Calculated properties

At the LAK on r2SCAN geometries level, an O atom (bonded to 2 Ga and 1 Zn; 3.54 Å from the defect) at interstitial H (charge +1; as a hydroxyl; nearest metals Ga at 2.3 Å, Zn at 2.5 Å, Zn at 2.5 Å, Ga at 2.9 Å and Ga at 3.1 Å) in amorphous GaZnO_x (Ga/Zn = 2/1) (remark: such values missed their lab check; a learned potential made the glass) shows a nuclear quadrupole coupling constant C_Q of ¹⁷O of 4.99 MHz.
At the PBE0-D3(BJ)//ωB97X-D3(BJ) level, the gas-phase formation of TaH2(CH3O)3 and SiH3OCH3 from TaH(CH3O)4 and SiH4 via ligand exchange (remark: not checked against measurements) shows a ΔH_rxn at 298 K of 66.9 kJ mol⁻¹.
According to rev-vdW-DF2, Al(CH3)2Cl adsorbed on the mixed aluminum/cobalt-terminated (110) face of CoAl already covered with 6.6 chlorine atoms per square nanometer (lateral cell area: 0.91 nm²) (remark: an adsorbed state may be short-lived) has a minimum Al-Al bond length between adsorbate and surface of 2.92 Å, a smallest bond length between Al of the adsorbate and Co of the surface of 2.96 Å, a smallest bond length between Cl of the adsorbate and Co of the surface of 2.33 Å, a maximum Al–C bond distance in the adsorbate of 1.97 Å and an Al–Cl bond length in the adsorbate of 2.28 Å.
At the r2SCAN+rVV10 level, an F atom (in FN; bonded to N) of reacted NF3 (split into FN (on Cu) and 2 × F (on Cu)) on pristine Cu(100) (surface coverage 0.99 nm⁻²) (remark: other products may be lower) shows a F–N bond length of 1.46 Å and a height above the topmost non-hydrogen atom of the adsorbate-free surface of 2.3 Å.